Computed values

According to r2SCAN+rVV10, BaSiTeO6 (P312) has a ΔEf of -2.3 eV/atom. At the HSE06 level, LaH3 (Pm-3m) shows a ΔEf of -0.2 eV/atom. At the r2SCAN level, Ca₁₀(O₂)(PO₄)₆ (P-6) (nonmagnetic calculation) shows an average volume per atom of 13 Å³/atom. According to HSE06, LaSiBO₅ (P2₁/c) has a ΔEf of -3.1 eV/atom. According to r2SCAN, the (001) surface plane of sodium niobate (NaNbO₃) (Pnma) has a surface energy per unit area of 1.0 J/m2. At the r2SCAN level, BeGaSiN3 (C222) shows a ΔEf of -1.1 eV/atom. At the DD-r2SCANH with spin-orbit coupling level, Ca₂AlAsO₆ (P2₁/c) shows an excess of the smallest direct bandgap over the fundamental bandgap at the DD-r2SCANH level of 0.00 eV. According to r2SCAN, NaRhS₂ (R-3m) has a ΔEf of -0.9 eV/atom. At the r2SCAN level, Na2Ca3Al2F14 (I213) shows a shear modulus μ of 29 GPa and a modulus of elasticity in tension of 76 GPa. According to r2SCAN+rVV10, CdIn₂SnP₄ (I-42m) has an average volume per atom of 25 Å³/atom. According to HSE06, CsCd₂F₅·2H₂O (Immm) has a computed VBM–CBM gap of 5.5 eV. According to r2SCAN, Pm₂Ti₂O₇ (P2₁) has a crystallographic density Dx of 6.13 g/cm³.